Simulation summary

At the DFT (PBEsol) level, HfTaNbC₃ (I4mm) shows a unit cell dimension a of 3.179 Å, a cell parameter along the c axis of 13.47 Å, a crystallographic density D_x of 11.91 g/cm3 and a ⟨d_NN⟩ of 2.227 Å.